Formula  Symmetry  Theory  Result
SnSb4Se4  No. 164  optB88-vdW  surface energy of the most stable facet and termination 0.19 J m-2; electron work function for the energetically most favorable surface orientation and termination 5.15 eV
ordered Hf0.5Zr0.5Ge2  No. 38  r²SCAN  surface energy of the most stable facet and termination 1.19 J m-2
SrRhSb  Pnma  r²SCAN  surface energy of the most stable facet and termination 0.50 J m-2; electron work function for the energetically most favorable surface orientation and termination 2.30 eV
Y3C  No. 71  r2SCAN+rVV10  surface energy of the most stable facet and termination 0.98 J m-2; electron work function for the energetically most favorable surface orientation and termination 3.03 eV
Sc4SiTe3  P63/mmc  r²SCAN  surface energy of the most stable facet and termination 0.72 J m-2
Zr3AlN2  No. 194  r²SCAN  surface energy of the most stable facet and termination 1.65 J m-2; electron work function for the energetically most favorable surface orientation and termination 3.34 eV
TaBaO3  No. 221  r²SCAN  surface energy of the most stable facet and termination 0.50 J m-2; electron work function for the energetically most favorable surface orientation and termination 1.51 eV
W2Ta8Ti  No. 12  GGA-PBEsol  surface energy of the most stable facet and termination 2.35 J m-2; electron work function for the energetically most favorable surface orientation and termination 4.36 eV
NbTe4 (niobium tetratelluride)  No. 124  r2SCAN+rVV10  surface energy of the most stable facet and termination 0.27 J m-2; electron work function for the energetically most favorable surface orientation and termination 4.86 eV
AlMg4Sc3  No. 99  r²SCAN  surface energy of the most stable facet and termination 1.01 J m-2; electron work function for the energetically most favorable surface orientation and termination 3.77 eV
LaRuSn2  Cmcm  r²SCAN  surface energy of the most stable facet and termination 0.68 J m-2
FeLuC2  No. 38  r²SCAN  surface energy of the most stable facet and termination 1.67 J m-2; electron work function for the energetically most favorable surface orientation and termination 3.56 eV
ordered Pt3Cd0.5Zn1.5  No. 11  r²SCAN  surface energy of the most stable facet and termination 1.21 J m-2; electron work function for the energetically most favorable surface orientation and termination 4.77 eV
PdScSi  No. 62  r2SCAN+rVV10  surface energy of the most stable facet and termination 1.68 J m-2; electron work function for the energetically most favorable surface orientation and termination 3.51 eV
Pt2CoTi  No. 123  r²SCAN  surface energy of the most stable facet and termination 1.89 J m-2; electron work function for the energetically most favorable surface orientation and termination 5.13 eV
Bi2Th  No. 129  r2SCAN+rVV10  surface energy of the most stable facet and termination 0.72 J m-2